Calculated properties

We ran hybrid DFT (HSE06) on a freestanding sheet of InTe (+0.5% biaxial strain in its plane) and found that its electron affinity χ is 3.90 eV.

When a sheet of B2PN (+3% biaxial strain in its plane) is calculated with WC, the electron affinity χ is 3.38 eV.

When a sheet of BiScSeTe2 (+2.4% uniaxial strain along a shortest lattice vector) is calculated with DFT-PBEsol, the electron affinity χ is 4.77 eV.

We ran DFT-PBE on a freestanding sheet of GaS (+6% uniaxial strain in its plane, at right angles to a shortest lattice vector) and found that its electron affinity χ is 4.43 eV.

We ran HSE06@PBE on a freestanding sheet of WTe$_{2}$ (-1.5% biaxial strain in its plane) (remark: doubtful: the step to a band edge, which was taken from another method's bands, may not hold here) and found that its electron affinity χ is 3.12 eV.

We ran PBE+D3 on a sheet of GeS and found that its electron affinity χ is 3.34 eV.

We ran DFT-PBE on a freestanding sheet of Ge$_{5}$SiP$_{6}$ (+2.4% biaxial strain in its plane) and found that its electron affinity χ is 4.41 eV.

When a freestanding sheet of PTeSbSe$_{2}$ (on the lattice of PTeAsSe2) is calculated with DFT-PBE (remark: doubtful), the electron affinity χ is 4.21 eV.